DFT results

| crystal | space group | case | method | remark | result |
|---|---|---|---|---|---|
| one Re atom on free-standing monolayer 1H-WSe2 with one Se vacancy in the upper face | - | - | RPBE on r2SCAN+rVV10 geometries | the same calculation in r2SCAN+rVV10 missed its lab check | binding energy at the most stable site, relative to the free atom (positive = bound) 3.78 eV; E_TS − E_free atom for penetration through the sheet -1.30 eV; most favorable site energy, adatom on the perfect sheet as reference -3.71 eV; transition-state energy of through-layer migration, adatom on the pristine layer as reference -1.23 eV |
| Cu(dmap)2* to Cu(CH₃N(CH₃)CH₂C(CH₃)O)(dmap)* + H* step on Al-terminated θ-CuAl₂(001) at a C₂H₅ precoverage of 5.5 per nm² | - | 1.83 nm² cell, dmap: 1-dimethylamino-2-propoxide | r2SCAN+rVV10//rev-vdW-DF2 | the same calculation in rev-vdW-DF2 missed its lab check on clean surfaces' barriers; the surface itself rearranges; the layer rearranges into a higher form than its reference, and a lower one may exist; an adsorbed state may be short-lived; it may split as it lands | E_TS − E_IS, with the adsorbed reactant as initial state 2.11 eV |
| encounter complex for gas-phase conversion of ReF₆ and Zn(C₂H₅)₂ into Re(C₂H₅)F₅ and Zn(C₂H₅)F by ligand exchange | - | doublet | ωB97M-V//ωB97X-D3(BJ) | not checked against measurements; strong spin-orbit coupling is left out | enthalpy relative to the separated reactants at 298 K -10.7 kJ/mol |
| HZO | Pc, no. 7 | complex of a Sr-for-Hf substitution and a vacancy on the O sublattice, polar orthorhombic phase, Hf and Zr in alternate (001) planes, charge +1, spin 1/2, on the O site with 2 Hf and 1 Zr at a mean 2.11 Å, about C1 symmetry, nucleus: Zr with 7 O at 2.07 to 2.26 Å, 2.07 Å from the atom with the most spin | PBEsol on HSE06 geometries | this charge is never the stable one; the isotropic part is numerically unsure by about 3 MHz; the isotropic part lacks core polarization | ⁹¹Zr isotropic hyperfine coupling constant 6.09 MHz |